Relaxed structures from a DFT study of these cases, among others:
- the reaction HF(g) → HF(surface, split or whole) on amorphous Si2N2O with 1.7 NH2, 3.4 OH and 3.4 NH per nm², after adsorbing 0.8 HF per nm²
- the removal of one surface atom as NH3(g) on amorphous Si2N2O with 1.7 NH2, 3.4 OH and 3.4 NH per nm², after adsorbing 0.8 HF per nm²
- the removal of one surface atom as H2O(g) on amorphous Si2N2O with 1.7 NH2, 3.4 OH and 3.4 NH per nm², after adsorbing 0.8 HF per nm²
- the reaction HF(g) → HF(surface, split or whole) on amorphous Si2N2O with 1.7 NH2, 3.4 OH and 3.4 NH per nm², after adsorbing 1.7 HF per nm²
- the removal of one surface atom as NH3(g) on amorphous Si2N2O with 1.7 NH2, 3.4 OH and 3.4 NH per nm², after adsorbing 1.7 HF per nm²
- the removal of one surface atom as H2O(g) on amorphous Si2N2O with 1.7 NH2, 3.4 OH and 3.4 NH per nm², after adsorbing 1.7 HF per nm²
- the reaction HF(g) → HF(surface, split or whole) on amorphous Si2N2O with 1.7 NH2, 3.4 OH and 3.4 NH per nm², after adsorbing 3.4 HF per nm²
- the removal of one surface atom as NH3(g) on amorphous Si2N2O with 1.7 NH2, 3.4 OH and 3.4 NH per nm², after adsorbing 3.4 HF per nm²

They can include metastable forms and reference structures, such as a clean host or a free molecule. Learned potentials proposed many of the starting structures, and made any amorphous part.

The surface at one coverage (FH25N38O18Si35), relaxed in r2SCAN+rVV10 with the first 43 atoms held:
117
Lattice="10.922 0 0 0.0679 10.7905 0 0 0 31" pbc="T T F"
H 0.708 9.594 2
H 10.115 7.177 2.79
N 0.896 10.101 2.853
H 7.609 5.787 2.981
H 4.85 7.588 3.139
H 3.106 3.447 3.18
H 0.412 4.178 3.151
H 6.426 8.573 3.28
H 3.903 5.499 3.486
H 7.761 3.693 3.649
O 9.733 1.228 3.785
H 4.053 0.94 3.923
N 7.094 8.241 3.956
Si 10.594 10.637 3.956
N 2.712 3.195 4.079
Si 4.576 6.609 4.206
Si 7.427 6.565 4.23
Si 10.137 7.73 4.165
N 9.49 9.339 4.226
N 7.232 0.273 4.261
Si 1.631 9.395 4.302
H 3.095 9.39 4.338
N 7.762 3.069 4.436
Si 1.142 3.917 4.402
H 6.286 0.528 4.525
Si 8.35 1.501 4.583
N 0.922 7.84 4.628
Si 3.59 1.934 4.909
Si 7.85 9.495 4.861
N 6.018 6.035 5.082
N 8.939 6.819 5.06
N 0.775 10.541 5.269
N 3.588 7.161 5.469
O 0.424 2.97 5.571
N 1.164 5.246 5.554
Si 1.85 6.815 5.665
O 4.874 2.335 5.835
O 2.588 1.441 6.069
Si 8.107 3.356 6.133
N 8.503 1.684 6.304
N 9.365 4.446 6.44
Si 9.002 6.091 6.548
Si 0.161 4.258 6.594
Si 1.456 0.445 6.593
N 7.691 9.653 6.628
Si 6.159 5.46 6.735
N 6.668 3.813 6.987
Si 3.835 7.149 7.186
Si 7.797 0.532 7.273
Si 5.535 2.547 7.305
O 10.327 6.67 7.272
N 2.1 7.243 7.347
O 2.428 10.023 7.258
N 7.516 6.289 7.413
O 4.766 5.833 7.488
N 0.401 1.06 7.806
N 6.286 1.107 7.944
O 4.438 8.334 8.125
Si 1.795 8.765 8.053
N 0.128 9.109 8.154
O 4.456 3.166 8.345
N 0.557 4.06 8.264
Si 7.972 9.203 8.347
Si 10.386 7.637 8.588
N 8.827 10.716 8.573
Si 10.503 10.652 8.677
Si 0.687 2.414 8.842
N 8.785 7.878 9.04
Si 7.973 6.349 9.091
H 8.75 4.181 9.349
Si 5.891 0.233 9.419
N 6.628 9.401 9.418
N 9.11 5.117 9.528
N 2.212 2.144 9.561
Si 10.849 5.065 9.647
Si 4.014 8.995 9.611
Si 3.537 3.247 9.666
N 0.359 6.757 9.738
N 2.353 8.658 9.674
N 4.277 10.712 9.659
O 10.266 2.486 9.826
O 3.182 4.745 10.148
N 6.742 6.519 10.244
O 10.871 0.018 10.255
H 10.076 1.747 10.414
Si 3.149 0.999 10.505
O 6.54 1.106 10.654
Si 1.417 7.688 10.748
Si 6.442 8.21 10.7
O 6.407 3.831 10.887
N 4.201 2.323 10.984
N 4.774 8.326 10.978
N 0.63 4.515 11.112
Si 5.858 2.369 11.418
H 0.367 3.597 11.439
H 4.291 7.551 11.424
Si 2.24 4.981 11.499
Si 6.651 5.33 11.478
N 2.201 0.252 11.722
O 0.643 8.739 11.74
Si 0.695 10.366 11.652
N 2.305 6.659 11.777
O 7.391 8.535 11.988
H 8.894 5.369 12.138
F 5.387 5.661 12.399
H 7.794 7.745 12.383
H 3.267 3.354 12.52
N 7.978 5.534 12.54
H 2.799 10.777 12.545
H 2.357 6.951 12.743
O 2.763 4.141 12.783
O 10.697 0.175 12.9
N 6.219 2.212 13.068
H 9.927 10.529 13.077
H 6.434 1.3 13.441
H 7.927 5.074 13.439
H 5.791 2.804 13.762

The surface at one coverage (FH25N38O18Si35), relaxed in r2SCAN+rVV10 with the first 43 atoms held:
117
Lattice="10.922 0 0 0.0679 10.7905 0 0 0 31" pbc="T T F"
H 0.708 9.594 2
H 10.115 7.177 2.79
N 0.896 10.101 2.853
H 7.609 5.787 2.981
H 4.85 7.588 3.139
H 3.106 3.447 3.18
H 0.412 4.178 3.151
H 6.426 8.573 3.28
H 3.903 5.499 3.486
H 7.761 3.693 3.649
O 9.733 1.228 3.785
H 4.053 0.94 3.923
N 7.094 8.241 3.956
Si 10.594 10.637 3.956
N 2.712 3.195 4.079
Si 4.576 6.609 4.206
Si 7.427 6.565 4.23
Si 10.137 7.73 4.165
N 9.49 9.339 4.226
N 7.232 0.273 4.261
Si 1.631 9.395 4.302
H 3.095 9.39 4.338
N 7.762 3.069 4.436
Si 1.142 3.917 4.402
H 6.286 0.528 4.525
Si 8.35 1.501 4.583
N 0.922 7.84 4.628
Si 3.59 1.934 4.909
Si 7.85 9.495 4.861
N 6.018 6.035 5.082
N 8.939 6.819 5.06
N 0.775 10.541 5.269
N 3.588 7.161 5.469
O 0.424 2.97 5.571
N 1.164 5.246 5.554
Si 1.85 6.815 5.665
O 4.874 2.335 5.835
O 2.588 1.441 6.069
Si 8.107 3.356 6.133
N 8.503 1.684 6.304
N 9.365 4.446 6.44
Si 9.002 6.091 6.548
Si 0.161 4.258 6.594
Si 1.461 0.433 6.603
N 7.672 9.678 6.627
Si 6.138 5.448 6.715
N 6.661 3.813 6.98
Si 3.821 7.157 7.201
Si 7.791 0.552 7.285
Si 5.518 2.561 7.311
O 2.395 9.977 7.265
N 7.488 6.287 7.366
O 10.306 6.625 7.379
N 2.084 7.212 7.374
O 4.765 5.848 7.492
N 0.428 1.017 7.852
N 6.276 1.131 7.958
N 0.808 3.901 8.098
Si 1.755 8.736 8.09
O 4.388 8.337 8.173
N 0.09 9.051 8.218
O 4.427 3.219 8.328
Si 7.935 9.235 8.341
H 1.225 4.665 8.619
N 8.825 10.728 8.583
Si 10.313 7.595 8.714
Si 10.505 10.62 8.719
Si 0.73 2.377 8.877
H 9.155 4.343 9.005
Si 7.863 6.382 9.034
N 8.69 7.896 9.013
Si 5.892 0.265 9.444
N 6.593 9.426 9.412
N 9.014 5.202 9.52
N 2.235 2.162 9.654
Si 3.531 3.303 9.671
N 2.306 8.664 9.725
Si 3.976 9.026 9.655
N 4.279 10.745 9.716
O 10.296 2.551 9.807
O 2.998 4.777 10.1
N 0.081 6.962 10.161
O 10.876 0.017 10.302
H 9.988 1.807 10.332
N 6.734 6.548 10.288
Si 3.221 1.08 10.577
O 6.569 1.146 10.658
Si 6.421 8.236 10.711
Si 10.111 5.571 10.823
Si 1.371 7.84 10.925
N 4.304 2.442 10.965
N 4.756 8.36 11.02
O 6.669 3.883 11.073
N 0.485 4.616 11.381
H 4.291 7.557 11.433
Si 5.969 2.442 11.452
Si 2.151 5.042 11.518
Si 7.173 5.382 11.502
H 0.254 3.697 11.736
Si 0.743 10.548 11.732
N 2.285 0.35 11.801
N 2.274 6.715 11.84
N 8.825 5.668 11.999
O 7.346 8.614 12.006
O 0.785 8.939 11.995
H 8.145 8.084 12.101
H 3.386 3.463 12.436
H 2.901 10.626 12.484
O 2.814 4.194 12.729
F 6.321 5.718 12.814
H 2.47 6.954 12.803
O 10.728 0.504 12.885
H 9.8 0.268 12.961
H 9.011 5.734 12.992
N 6.268 2.179 13.1
H 6.173 1.258 13.495
H 6.094 2.899 13.784

The surface at one coverage (F2H26N38O18Si35), relaxed in r2SCAN+rVV10 with the first 43 atoms held:
119
Lattice="10.922 0 0 0.0679 10.7905 0 0 0 31" pbc="T T F"
H 0.708 9.594 2
H 10.115 7.177 2.79
N 0.896 10.101 2.853
H 7.609 5.787 2.981
H 4.85 7.588 3.139
H 3.106 3.447 3.18
H 0.412 4.178 3.151
H 6.426 8.573 3.28
H 3.903 5.499 3.486
H 7.761 3.693 3.649
O 9.733 1.228 3.785
H 4.053 0.94 3.923
N 7.094 8.241 3.956
Si 10.594 10.637 3.956
N 2.712 3.195 4.079
Si 4.576 6.609 4.206
Si 7.427 6.565 4.23
Si 10.137 7.73 4.165
N 9.49 9.339 4.226
N 7.232 0.273 4.261
Si 1.631 9.395 4.302
H 3.095 9.39 4.338
N 7.762 3.069 4.436
Si 1.142 3.917 4.402
H 6.286 0.528 4.525
Si 8.35 1.501 4.583
N 0.922 7.84 4.628
Si 3.59 1.934 4.909
Si 7.85 9.495 4.861
N 6.018 6.035 5.082
N 8.939 6.819 5.06
N 0.775 10.541 5.269
N 3.588 7.161 5.469
O 0.424 2.97 5.571
N 1.164 5.246 5.554
Si 1.85 6.815 5.665
O 4.874 2.335 5.835
O 2.588 1.441 6.069
Si 8.107 3.356 6.133
N 8.503 1.684 6.304
N 9.365 4.446 6.44
Si 9.002 6.091 6.548
Si 0.161 4.258 6.594
Si 1.456 0.443 6.595
N 7.681 9.664 6.628
Si 6.154 5.457 6.735
N 6.66 3.815 6.979
Si 3.828 7.159 7.196
O 2.413 10 7.246
Si 7.791 0.545 7.275
Si 5.516 2.565 7.308
N 7.517 6.263 7.434
O 10.306 6.625 7.362
N 2.091 7.227 7.367
O 4.77 5.851 7.496
N 0.408 1.037 7.825
N 6.278 1.129 7.932
N 0.801 3.914 8.101
Si 1.767 8.76 8.062
N 0.097 9.088 8.144
O 4.413 8.343 8.15
O 4.426 3.193 8.342
Si 7.946 9.227 8.348
H 1.223 4.674 8.622
Si 10.342 7.636 8.649
N 8.821 10.729 8.578
Si 10.501 10.636 8.688
Si 0.712 2.384 8.859
Si 7.887 6.377 9.129
N 8.723 7.898 9.053
Si 5.879 0.279 9.409
H 9.109 4.297 9.406
N 6.595 9.444 9.4
N 2.205 2.143 9.631
Si 3.994 9.059 9.614
Si 3.513 3.267 9.678
N 2.331 8.721 9.688
N 4.269 10.768 9.658
O 10.277 2.549 9.802
N 9.024 5.243 9.769
N 0.247 6.992 9.988
O 3.017 4.746 10.118
O 10.871 0.014 10.27
H 9.968 1.788 10.304
N 6.668 6.607 10.283
Si 3.178 1.049 10.555
O 6.543 1.152 10.63
Si 6.398 8.295 10.712
O 6.388 3.909 10.816
Si 10.305 5.748 10.787
Si 1.434 7.865 10.872
N 4.235 2.38 10.982
N 4.737 8.441 11.021
N 0.508 4.624 11.331
Si 5.899 2.439 11.393
H 4.281 7.63 11.43
H 0.234 3.662 11.466
Si 2.171 5.025 11.532
Si 6.371 5.393 11.477
Si 0.714 10.524 11.708
N 2.248 0.332 11.782
N 2.254 6.71 11.816
O 0.769 8.915 11.939
F 4.911 5.728 12.034
F 9.618 6.504 12.043
O 7.315 8.629 12.025
H 8.147 8.144 12.082
H 3.385 3.479 12.546
H 2.855 10.68 12.519
O 2.727 4.152 12.773
H 2.49 6.971 12.764
O 10.683 0.451 12.865
H 8.229 5.275 12.944
H 9.774 0.158 12.969
N 6.307 2.365 13.022
N 7.225 5.355 12.951
H 6.573 3.195 13.531
H 6.355 1.514 13.553
H 6.963 6.076 13.611

The surface at one coverage (F4H28N38O18Si35), relaxed in r2SCAN+rVV10 with the first 43 atoms held:
123
Lattice="10.922 0 0 0.0679 10.7905 0 0 0 31" pbc="T T F"
H 0.708 9.594 2
H 10.115 7.177 2.79
N 0.896 10.101 2.853
H 7.609 5.787 2.981
H 4.85 7.588 3.139
H 3.106 3.447 3.18
H 0.412 4.178 3.151
H 6.426 8.573 3.28
H 3.903 5.499 3.486
H 7.761 3.693 3.649
O 9.733 1.228 3.785
H 4.053 0.94 3.923
N 7.094 8.241 3.956
Si 10.594 10.637 3.956
N 2.712 3.195 4.079
Si 4.576 6.609 4.206
Si 7.427 6.565 4.23
Si 10.137 7.73 4.165
N 9.49 9.339 4.226
N 7.232 0.273 4.261
Si 1.631 9.395 4.302
H 3.095 9.39 4.338
N 7.762 3.069 4.436
Si 1.142 3.917 4.402
H 6.286 0.528 4.525
Si 8.35 1.501 4.583
N 0.922 7.84 4.628
Si 3.59 1.934 4.909
Si 7.85 9.495 4.861
N 6.018 6.035 5.082
N 8.939 6.819 5.06
N 0.775 10.541 5.269
N 3.588 7.161 5.469
O 0.424 2.97 5.571
N 1.164 5.246 5.554
Si 1.85 6.815 5.665
O 4.874 2.335 5.835
O 2.588 1.441 6.069
Si 8.107 3.356 6.133
N 8.503 1.684 6.304
N 9.365 4.446 6.44
Si 9.002 6.091 6.548
Si 0.161 4.258 6.594
Si 1.452 0.446 6.595
N 7.644 9.658 6.612
Si 6.149 5.457 6.733
N 6.658 3.814 6.981
Si 7.757 0.542 7.246
Si 3.824 7.167 7.193
O 2.42 10.01 7.24
Si 5.506 2.571 7.312
N 7.515 6.261 7.423
O 10.306 6.628 7.376
N 2.088 7.245 7.368
O 4.769 5.858 7.498
N 0.398 1.036 7.816
N 6.261 1.131 7.936
N 0.784 3.878 8.111
O 4.424 8.358 8.13
Si 1.759 8.784 8.063
N 0.088 9.11 8.138
Si 7.93 9.228 8.329
O 4.437 3.204 8.362
N 8.774 10.739 8.544
H 1.154 4.644 8.664
Si 10.345 7.659 8.66
Si 10.459 10.655 8.675
Si 0.746 2.343 8.885
N 8.718 7.91 9.027
Si 7.915 6.381 9.102
H 9.214 4.347 9.342
Si 5.897 0.279 9.417
N 6.597 9.434 9.41
N 2.252 2.065 9.625
Si 4.003 9.05 9.6
Si 3.495 3.272 9.678
N 9.082 5.277 9.723
N 2.336 8.763 9.683
N 4.312 10.754 9.708
O 10.436 2.373 9.954
N 0.229 7.074 10.046
O 2.925 4.739 10.053
N 6.709 6.569 10.28
O 10.734 10.777 10.284
Si 3.239 1.034 10.607
O 6.589 1.136 10.623
Si 6.394 8.26 10.691
O 6.84 3.833 10.836
Si 10.299 5.8 10.805
Si 1.462 7.927 10.902
N 4.124 2.454 11.043
N 4.727 8.352 10.982
Si 10.12 1.267 11.199
N 0.488 4.678 11.347
H 4.242 7.53 11.339
Si 7.221 2.364 11.433
Si 6.485 5.321 11.434
Si 2.154 5.05 11.5
H 4.942 2.54 11.606
O 8.766 2.123 11.662
H 0.21 3.759 11.656
F 4.94 5.279 11.8
N 2.332 6.723 11.768
N 2.617 0.203 11.983
O 7.349 8.675 11.959
H 1.479 9.803 11.973
F 9.555 6.49 12.059
O 0.962 8.951 12.07
H 8.75 10.153 12.102
F 0.315 1.734 12.275
H 3.288 3.461 12.449
H 3.402 10.416 12.413
N 9.589 10.642 12.43
H 10.324 9.921 12.472
H 7.514 7.928 12.554
H 2.213 0.824 12.675
O 2.685 4.164 12.749
H 2.492 6.968 12.737
F 6.523 2.342 12.874
N 7.14 5.7 12.961
H 8.136 5.686 13.114
H 9.321 0.196 13.363
H 6.643 5.311 13.75

The surface at one coverage (F4H28N38O18Si35), relaxed in r2SCAN+rVV10 with the first 43 atoms held:
123
Lattice="10.922 0 0 0.0679 10.7905 0 0 0 31" pbc="T T F"
H 0.708 9.594 2
H 10.115 7.177 2.79
N 0.896 10.101 2.853
H 7.609 5.787 2.981
H 4.85 7.588 3.139
H 3.106 3.447 3.18
H 0.412 4.178 3.151
H 6.426 8.573 3.28
H 3.903 5.499 3.486
H 7.761 3.693 3.649
O 9.733 1.228 3.785
H 4.053 0.94 3.923
N 7.094 8.241 3.956
Si 10.594 10.637 3.956
N 2.712 3.195 4.079
Si 4.576 6.609 4.206
Si 7.427 6.565 4.23
Si 10.137 7.73 4.165
N 9.49 9.339 4.226
N 7.232 0.273 4.261
Si 1.631 9.395 4.302
H 3.095 9.39 4.338
N 7.762 3.069 4.436
Si 1.142 3.917 4.402
H 6.286 0.528 4.525
Si 8.35 1.501 4.583
N 0.922 7.84 4.628
Si 3.59 1.934 4.909
Si 7.85 9.495 4.861
N 6.018 6.035 5.082
N 8.939 6.819 5.06
N 0.775 10.541 5.269
N 3.588 7.161 5.469
O 0.424 2.97 5.571
N 1.164 5.246 5.554
Si 1.85 6.815 5.665
O 4.874 2.335 5.835
O 2.588 1.441 6.069
Si 8.107 3.356 6.133
N 8.503 1.684 6.304
N 9.365 4.446 6.44
Si 9.002 6.091 6.548
Si 0.161 4.258 6.594
Si 1.455 0.435 6.602
N 7.684 9.657 6.619
Si 6.151 5.454 6.723
N 6.664 3.814 6.975
Si 3.826 7.139 7.199
O 2.405 9.989 7.246
Si 7.793 0.531 7.259
Si 5.534 2.556 7.297
N 7.501 6.291 7.384
O 10.306 6.588 7.402
N 2.093 7.23 7.371
O 4.757 5.819 7.481
N 0.405 1.008 7.859
N 6.285 1.118 7.916
N 0.764 3.891 8.124
Si 1.762 8.757 8.083
O 4.436 8.297 8.174
N 0.092 9.056 8.206
Si 7.957 9.21 8.336
O 4.45 3.151 8.35
N 8.809 10.728 8.57
Si 10.34 7.586 8.72
Si 10.483 10.601 8.725
H 0.863 4.678 8.761
Si 0.75 2.356 8.872
H 9.179 4.352 8.969
N 8.714 7.876 9.033
Si 7.852 6.363 9.083
Si 5.901 0.278 9.393
N 6.613 9.454 9.399
N 2.245 2.065 9.617
N 8.862 5.095 9.57
Si 4.016 9.017 9.626
N 4.307 10.725 9.647
Si 3.54 3.199 9.676
N 2.341 8.758 9.701
O 10.47 2.451 10.006
O 3.099 4.693 10.096
N 0.293 6.994 10.05
N 6.659 6.635 10.24
O 10.795 10.747 10.363
Si 3.236 0.989 10.536
H 8.899 4.83 10.547
O 6.547 1.224 10.604
H 10.718 6.269 10.555
Si 6.445 8.31 10.717
Si 1.499 7.866 10.91
N 4.212 2.326 11
O 6.249 3.965 10.95
N 4.748 8.384 11.039
Si 10.287 1.321 11.154
H 8.084 1.042 11.278
Si 5.827 2.459 11.435
F 0.871 4.652 11.436
Si 2.388 5.111 11.497
Si 6.442 5.49 11.508
F 2.564 0.211 11.731
N 2.563 6.76 11.703
O 8.844 1.282 11.849
H 0.54 9.595 11.831
O 7.378 8.549 11.997
O 0.961 8.783 12.139
Si 4.126 7.309 12.213
O 5.102 5.995 12.314
F 0.359 1.571 12.351
N 7.843 5.455 12.481
F 2.953 4.309 12.734
H 8.163 6.347 12.836
H 7.094 9.189 12.756
N 6.172 2.185 13.086
H 7.985 4.716 13.152
H 7.152 2.068 13.316
H 6.114 0.134 13.748
H 5.712 2.784 13.757
N 4.08 8.05 13.763
H 3.348 8.751 13.833
N 6.494 9.984 13.981
H 5.68 9.404 14.187
H 3.952 7.398 14.528
H 7.081 10.038 14.803

The surface at one coverage (F4H28N38O18Si35), relaxed in r2SCAN+rVV10 with the first 43 atoms held:
123
Lattice="10.922 0 0 0.0679 10.7905 0 0 0 31" pbc="T T F"
H 0.708 9.594 2
H 10.115 7.177 2.79
N 0.896 10.101 2.853
H 7.609 5.787 2.981
H 4.85 7.588 3.139
H 3.106 3.447 3.18
H 0.412 4.178 3.151
H 6.426 8.573 3.28
H 3.903 5.499 3.486
H 7.761 3.693 3.649
O 9.733 1.228 3.785
H 4.053 0.94 3.923
N 7.094 8.241 3.956
Si 10.594 10.637 3.956
N 2.712 3.195 4.079
Si 4.576 6.609 4.206
Si 7.427 6.565 4.23
Si 10.137 7.73 4.165
N 9.49 9.339 4.226
N 7.232 0.273 4.261
Si 1.631 9.395 4.302
H 3.095 9.39 4.338
N 7.762 3.069 4.436
Si 1.142 3.917 4.402
H 6.286 0.528 4.525
Si 8.35 1.501 4.583
N 0.922 7.84 4.628
Si 3.59 1.934 4.909
Si 7.85 9.495 4.861
N 6.018 6.035 5.082
N 8.939 6.819 5.06
N 0.775 10.541 5.269
N 3.588 7.161 5.469
O 0.424 2.97 5.571
N 1.164 5.246 5.554
Si 1.85 6.815 5.665
O 4.874 2.335 5.835
O 2.588 1.441 6.069
Si 8.107 3.356 6.133
N 8.503 1.684 6.304
N 9.365 4.446 6.44
Si 9.002 6.091 6.548
Si 0.161 4.258 6.594
Si 1.456 0.434 6.605
N 7.694 9.672 6.623
Si 6.153 5.457 6.714
N 6.663 3.822 6.962
Si 3.822 7.158 7.193
Si 7.811 0.544 7.292
Si 5.536 2.572 7.302
O 2.37 9.966 7.258
N 7.51 6.275 7.372
O 10.278 6.571 7.447
N 2.082 7.204 7.366
O 4.77 5.849 7.487
N 0.447 1.031 7.891
N 6.308 1.162 7.956
N 0.781 3.937 8.119
Si 1.735 8.719 8.08
O 4.388 8.34 8.152
N 0.073 9.043 8.232
O 4.474 3.224 8.348
Si 7.942 9.211 8.342
N 8.838 10.713 8.587
H 1.07 4.737 8.677
Si 10.3 7.586 8.747
Si 10.507 10.622 8.762
Si 0.818 2.403 8.859
Si 7.75 6.381 9.084
N 8.673 7.858 9.071
N 6.559 9.46 9.325
Si 5.858 0.262 9.384
H 9.264 4.546 9.417
N 4.152 0.009 9.56
Si 3.972 9.086 9.603
N 2.282 2.255 9.661
Si 3.649 3.302 9.732
N 2.328 8.653 9.698
F 10.51 2.502 9.909
N 8.585 5.125 9.901
H 5.527 6.261 9.873
N 6.401 6.748 9.989
N 0.264 6.902 10.043
O 3.382 4.845 10.214
O 10.962 10.776 10.332
Si 3.211 1.076 10.542
H 10.668 6.204 10.569
O 6.521 0.923 10.727
Si 6.378 8.335 10.658
Si 1.472 7.768 10.89
N 4.319 2.348 10.987
N 4.74 8.588 11.045
O 6.688 3.559 11.105
Si 8.018 4.463 11.402
Si 5.924 2.199 11.524
H 9.691 2.966 11.529
H 4.268 7.907 11.626
Si 0.794 10.437 11.703
N 2.295 0.311 11.757
Si 3.238 5.272 11.787
O 7.455 8.405 11.841
N 2.408 6.746 11.905
O 0.851 8.839 11.976
O 9.192 3.572 12.085
H 7.823 6.581 12.421
O 4.675 5.381 12.498
H 7.601 9.209 12.483
H 2.939 10.705 12.494
F 2.419 4.161 12.565
N 7.506 5.617 12.561
F 10.782 0.244 12.894
H 2.339 7.066 12.866
O 6.06 1.882 13.108
Si 6.029 5.582 13.372
H 7.222 0.316 13.483
H 8.861 10.639 13.461
N 7.909 10.301 13.556
H 6.053 2.69 13.677
F 5.832 6.99 14.095
N 6.023 4.292 14.515
H 7.812 9.915 14.487
H 5.186 4.179 15.073
H 6.837 4.247 15.115

The surface at one coverage (F6H30N38O18Si35), relaxed in r2SCAN+rVV10 with the first 43 atoms held:
127
Lattice="10.922 0 0 0.0679 10.7905 0 0 0 31" pbc="T T F"
H 0.708 9.594 2
H 10.115 7.177 2.79
N 0.896 10.101 2.853
H 7.609 5.787 2.981
H 4.85 7.588 3.139
H 3.106 3.447 3.18
H 0.412 4.178 3.151
H 6.426 8.573 3.28
H 3.903 5.499 3.486
H 7.761 3.693 3.649
O 9.733 1.228 3.785
H 4.053 0.94 3.923
N 7.094 8.241 3.956
Si 10.594 10.637 3.956
N 2.712 3.195 4.079
Si 4.576 6.609 4.206
Si 7.427 6.565 4.23
Si 10.137 7.73 4.165
N 9.49 9.339 4.226
N 7.232 0.273 4.261
Si 1.631 9.395 4.302
H 3.095 9.39 4.338
N 7.762 3.069 4.436
Si 1.142 3.917 4.402
H 6.286 0.528 4.525
Si 8.35 1.501 4.583
N 0.922 7.84 4.628
Si 3.59 1.934 4.909
Si 7.85 9.495 4.861
N 6.018 6.035 5.082
N 8.939 6.819 5.06
N 0.775 10.541 5.269
N 3.588 7.161 5.469
O 0.424 2.97 5.571
N 1.164 5.246 5.554
Si 1.85 6.815 5.665
O 4.874 2.335 5.835
O 2.588 1.441 6.069
Si 8.107 3.356 6.133
N 8.503 1.684 6.304
N 9.365 4.446 6.44
Si 9.002 6.091 6.548
Si 0.161 4.258 6.594
Si 1.458 0.436 6.598
N 7.685 9.659 6.626
Si 6.155 5.463 6.728
N 6.663 3.819 6.978
Si 3.825 7.153 7.192
O 2.392 9.977 7.241
Si 7.791 0.537 7.264
Si 5.524 2.568 7.306
N 7.516 6.27 7.408
O 10.299 6.625 7.379
N 2.084 7.214 7.366
O 4.766 5.84 7.49
N 0.429 1.027 7.857
N 6.287 1.137 7.921
N 0.792 3.922 8.113
O 4.413 8.342 8.13
Si 1.75 8.741 8.068
N 0.085 9.068 8.202
O 4.473 3.185 8.386
Si 7.938 9.226 8.36
N 8.815 10.736 8.572
H 1.124 4.708 8.666
Si 10.33 7.604 8.697
Si 10.49 10.626 8.711
Si 0.762 2.393 8.863
Si 7.829 6.4 9.113
N 8.711 7.895 9.081
Si 5.865 0.28 9.376
N 6.596 9.479 9.399
H 8.95 4.285 9.506
N 2.246 2.165 9.64
Si 3.975 9.05 9.589
N 4.248 10.767 9.573
Si 3.584 3.256 9.74
N 2.321 8.683 9.68
N 8.954 5.264 9.767
O 10.415 2.44 9.93
N 0.233 6.906 10.034
N 6.546 6.746 10.112
O 3.235 4.78 10.184
H 5.774 6.123 10.291
O 10.835 10.774 10.34
Si 3.21 1.026 10.511
O 6.53 1.128 10.632
Si 6.377 8.351 10.74
Si 10.179 5.757 10.838
Si 1.469 7.794 10.887
N 4.233 2.317 11.024
N 4.711 8.499 11.002
Si 10.282 1.346 11.119
H 8.078 1.034 11.255
F 0.136 4.554 11.351
H 0.626 9.669 11.544
H 4.233 7.817 11.572
F 2.495 0.211 11.654
O 8.856 1.222 11.822
Si 5.72 1.99 11.777
Si 3.171 5.274 11.753
N 2.379 6.748 11.872
O 0.836 8.827 11.981
O 6.426 3.424 12.09
O 7.142 8.634 12.107
F 9.597 6.413 12.161
F 0.354 1.631 12.303
O 4.691 5.442 12.3
H 8.073 8.887 12.529
F 2.495 4.157 12.64
H 2.651 7.255 12.744
Si 5.902 4.645 13.038
H 7.13 6.638 12.992
H 5.993 0.026 13.069
N 5.615 0.961 13.104
H 10.13 8.968 13.052
N 9.231 9.313 13.387
H 3.35 9.367 13.448
H 9.257 10.328 13.386
N 7.056 5.763 13.498
H 7.971 5.454 13.787
N 3.534 8.486 13.919
H 5.339 1.257 14.024
H 4.543 8.39 13.971
F 5.295 3.902 14.312
H 9.111 9.001 14.343
H 3.191 8.574 14.868
